CSe2 (space group Cmce, orthorhombic)
functional: optB88-vdW
remark: doubtful: it relaxed to a cell whose proportions differ from the given one's by over 8%
formation energy: 0.7 eV/atom

ZnIn2SnO6 (space group R3)
functional: LDA
remark: doubtful: it includes the strain energy of another functional's geometry
formation energy: -1.9 eV/atom

Sn4AuP2 (space group C2/m, monoclinic)
functional: PBEsol
formation energy: -0.1 eV/atom

Cu7Zn (space group Fm-3m, cubic)
functional: r2SCAN
formation energy: 0.0 eV/atom

Au8V3Ta (space group Immm, orthorhombic)
functional: r2SCAN
formation energy: 0.0 eV/atom

MgAsF5 (space group Immm, orthorhombic)
functional: PET-MAD-S 1.6 (machine-learned potential)
formation energy: -2.7 eV/atom

BiNi6Sc (space group P4/mmm, tetragonal)
functional: AM05
remark: doubtful: it includes the strain energy of another functional's geometry
formation energy: -0.1 eV/atom

SmAu2Ge2 (space group I4/mmm)
functional: r2SCAN
formation energy: -0.6 eV/atom